TaNbIn (I4mm), (100) surface, 8.7 Å film; GGA-PBEsol; density of states within about 0.2 eV of the Fermi energy: 1.135 states/eV per atom